First-principles data

We ran HSE06 on MgTe (P63/mmc) and found that its calculated band gap is 1.56 eV. In experiments on MgTe (phase not stated), the band gap is 3.5 eV (approximate).

We ran r2SCAN on Co₄InMn₂Sn (R-3m) and found that its density is 9.07 g/cm³, its energy above competing phases is 73 meV/atom, its cohesive energy is 3.93 eV/atom and its states at Fermi level is 0.75 per eV per atom.

When CaFe₂Na₃O₁₂P₃ (P-1) is calculated with r²SCAN+U, the energy of formation is -2.51 eV per atom.

When GaHf₇O (P3m1) is calculated with r2SCAN, the net moment is 0.00 μB per atom.